PET-OMat-S (machine-learned potential) predicts that tetragonal Ba₂F₂Fe₂OS₂ (space group I4/mmm, #139) (uniaxial strain ∥ [001]: -2.4%) has an energy relative to the unstrained structure of 2.289 meV atom⁻¹ and a uniaxial stress σ (positive in tension) of -1.642 GPa. PET-OMat-S (machine-learned potential) gives Ru2Ni2CuAl5 (space group P2/m) (-1.2% uniaxial strain along [001]) an energy relative to the unstrained structure of 0.991 meV atom⁻¹ and a uniaxial stress σ (positive in tension) of -2.062 GPa. PET-OMat-S (machine-learned potential) gives monoclinic LiNbO₃ (space group C2/m, #12) (uniaxial strain ∥ [010]: -0.8%) an energy relative to the unstrained structure of 0.420 meV atom⁻¹ and a uniaxial stress σ (positive in tension) of -1.241 GPa. CHGNet 0.3.0 (machine-learned potential) predicts that Pb2TiMnO6 (space group P4/mmm) (-0.8% uniaxial strain along [110]) has an energy relative to the unstrained structure of 0.406 meV atom⁻¹ and a uniaxial stress σ (positive in tension) of -1.349 GPa. MACE-MPA-0 (machine-learned potential) predicts that W5GeSi9 (space group Fmm2) (-2% biaxial strain in the (001) plane) has an energy relative to the unstrained structure of 23.00 meV atom⁻¹ and an average in-plane normal stress (+ tensile, − compressive) of -13.92 GPa. DFT (PBEsol) gives MgCd2S2Se (space group P3m1) (-2.4% biaxial strain in the (11-20) plane, other dimensions held) an energy relative to the unstrained structure of 12.75 meV atom⁻¹ and an average in-plane normal stress (+ tensile, − compressive) of -3.308 GPa. MACE-MPA-0 (machine-learned potential) predicts that rhombohedral Ag₃Al₂Cu₃ (space group R3̄m, #166) ((0001) in-plane biaxial strain of -1.2%) has an energy relative to the unstrained structure of 2.882 meV atom⁻¹ and an average in-plane normal stress (+ tensile, − compressive) of -2.628 GPa. PET-OMat-S (machine-learned potential) gives monoclinic ordered Hf₀.₅Zr₀.₅NiSi₂ (space group Pm, #6) ((001) in-plane biaxial strain of -3%) an energy relative to the unstrained structure of 14.85 meV atom⁻¹ and an average in-plane normal stress (+ tensile, − compressive) of -5.884 GPa. rigid-ion Morse (force field) gives orthorhombic ordered Sn₀.₅Ge₀.₅O₂ (space group Pmn2₁, #31) ((010) in-plane biaxial strain of -1%) an energy relative to the unstrained structure of 2.621 meV atom⁻¹ and an average in-plane normal stress (+ tensile, − compressive) of -3.977 GPa. MACE-MPA-0 (machine-learned potential) predicts that monoclinic ordered Ge₀.₂₅Si₀.₇₅O₂ (space group C2, #5) ((001) in-plane biaxial strain of -0.8%) has an energy relative to the unstrained structure of 0.346 meV atom⁻¹ and an average in-plane normal stress (+ tensile, − compressive) of -0.438 GPa. PET-OMAD-S (machine-learned potential) predicts that CsGeI2Br (space group Pmmm) (+1% biaxial strain in the (001) plane) has an energy relative to the unstrained structure of 0.995 meV atom⁻¹ and an average in-plane normal stress (+ tensile, − compressive) of 0.413 GPa. PET-OMat-S (machine-learned potential) gives Pb6SeS5 (space group C2/m) (+1.5% biaxial strain in the (010) plane) an energy relative to the unstrained structure of 3.341 meV atom⁻¹ and an average in-plane normal stress (+ tensile, − compressive) of 1.275 GPa.